C at the Σ9 (221)[1-10] symmetric tilt grain boundary in fcc Cu, 1.3 solute atoms per nm² | DFT-r2SCAN (remark: this method missed its lab check) | segregation energy at the most favorable segregation site, referenced to the lowest-energy bulk Cu site (negative means segregation is favorable): -0.70 eV